Calculated properties

crystal, space group, method, remark, energy of the lowest plasmon for the best-conducting or the mean polarisation [eV]
AgZnAl4, P6_3/mmc, "r2SCAN, for the best-conducting or the mean polarisation", -, 15.17
Ba7LaSi16, P-3m1, "r2SCAN+rVV10, for the best-conducting or the mean polarisation", above a zero of ε1 at 1.06 eV that is too damped to count, 11.95
Ca6Ti3Ta5N14, P-3m1, "r2SCAN, for the best-conducting or the mean polarisation", -, 1.71
Y3Si5, P-62m, "r2SCAN, for the best-conducting or the mean polarisation", above a zero of ε1 at 0.99 eV that is too damped to count, 16.10